ScNi2Ga in Fm-3m, (110) surface, 8.4 Å film by HSE12s → vacuum work function 3.73 eV
SnTi5 in Cmmm, No. 65, (100) slab, film 6.0 angstroms in thickness by SOGGA → vacuum work function 3.91 eV
Ga3ZnY4 in Imm2, No. 44, (100) slab, film 4.0 angstroms in thickness by HSE06 → vacuum work function 2.67 eV
Al5Mn in P-62m, No. 189, (10-10) slab, film 4.0 angstroms in thickness by r2SCAN+SOC (remark: doubtful) → vacuum work function 4.16 eV
Fe5WSi4 in P4/mmm, (110) surface, 5.8 Å film by r²SCAN → vacuum work function 4.82 eV
Ca5PdAg4 in P4/mmm, (101) surface, 10.6 Å film by HISS → vacuum work function 3.18 eV
Nb4TaSi3 in I4/mcm, No. 140, (100) slab, film 10.0 angstroms in thickness by HSE06 → vacuum work function 4.31 eV
RuB2 in Pmmn, No. 59, (100) slab, film 5.7 angstroms in thickness by WC → vacuum work function 5.14 eV